First-principles data

compound; case; theory; remark; IR band intensity per simulation cell (electric field along the surface normal) [km/mol]
SiO2(101) (α-cristobalite, 4.9 single silanols/nm²); "band of the Si-O stretch of OH bonded to Si (mixed with the motion of the slab's own bonds; the higher in wavenumber of 2 such; 3 modes per cell) at the reacting site after the step O-MoCl4* + BEt3 → O-MoEtCl3* + BEt2Cl (earlier: MoCl5 binds at O-H and loses Cl as HCl), 1.6 nm² cell"; DFT-PBEsol; "not checked against measurements; the product may have lower forms"; 28